{"compound": "Cd2Sn2As3P", "space_group": "C2", "method": "the study of doping limits (r²SCAN+rVV10, against HSE06's band edges)", "upper limit of the Fermi level under n-type doping, measured down from the CBM [eV]": -0.65, "lowest Fermi level attainable by p-type doping, referenced to the VBM [eV]": -0.03}
{"compound": "SnGe9", "space_group": "P2/c", "method": "the study of doping limits (r²SCAN+rVV10, against HSE06's band edges)", "upper limit of the Fermi level under n-type doping, measured down from the CBM [eV]": -0.58, "lowest Fermi level attainable by p-type doping, referenced to the VBM [eV]": -1.59}
{"compound": "Si2P3H", "space_group": "Cc", "method": "the study of doping limits (r²SCAN, against HSE06's band edges)", "upper limit of the Fermi level under n-type doping, measured down from the CBM [eV]": 0.43}
{"compound": "beta-CsBiS2", "method": "the study of doping limits (r²SCAN, against HSE06's band edges)", "upper limit of the Fermi level under n-type doping, measured down from the CBM [eV]": 0.43}
{"compound": "Cu2Ga3Al3TeS9", "space_group": "P1", "method": "the study of doping limits (r²SCAN, against HSE06's band edges)", "upper limit of the Fermi level under n-type doping, measured down from the CBM [eV]": 0.90, "lowest Fermi level attainable by p-type doping, referenced to the VBM [eV]": 1.14, "lesser of the p-type doping limit above EV and the n-type doping limit below EC [eV]": 0.90}
{"compound": "W2TeSe2S", "space_group": "P3m1", "method": "the study of doping limits (r²SCAN+rVV10, against HSE06's band edges)", "upper limit of the Fermi level under n-type doping, measured down from the CBM [eV]": -0.72}
{"compound": "GeNb2Te4", "space_group": "P21/c", "method": "the study of doping limits (r²SCAN+rVV10, against HSE06's band edges)", "upper limit of the Fermi level under n-type doping, measured down from the CBM [eV]": -0.69}
{"compound": "CsDyCdS3", "space_group": "Cmcm", "method": "the study of doping limits (r²SCAN+rVV10, against HSE06's band edges)", "upper limit of the Fermi level under n-type doping, measured down from the CBM [eV]": 0.98, "lowest Fermi level attainable by p-type doping, referenced to the VBM [eV]": 0.41, "max(n-type doping limit below CBM, p-type doping limit above VBM) [eV]": 0.98}
{"compound": "Ag2CdGeTe2Se2", "space_group": "C2", "method": "the study of doping limits (r²SCAN+rVV10, against HSE06's band edges)", "upper limit of the Fermi level under n-type doping, measured down from the CBM [eV]": 0.26, "lowest Fermi level attainable by p-type doping, referenced to the VBM [eV]": 0.21}
{"compound": "HgCd3Te4", "space_group": "I-42m", "method": "the study of doping limits (r²SCAN+rVV10, against HSE06's band edges)", "upper limit of the Fermi level under n-type doping, measured down from the CBM [eV]": -0.10, "lowest Fermi level attainable by p-type doping, referenced to the VBM [eV]": -0.22}
{"compound": "Rb4GeO4", "space_group": "C2/c", "method": "the study of doping limits (r²SCAN, against HSE06's band edges)", "upper limit of the Fermi level under n-type doping, measured down from the CBM [eV]": -0.01}
{"compound": "Ba4HfO6", "space_group": "R-3c", "method": "the study of doping limits (r²SCAN, against HSE06's band edges)", "upper limit of the Fermi level under n-type doping, measured down from the CBM [eV]": 0.56}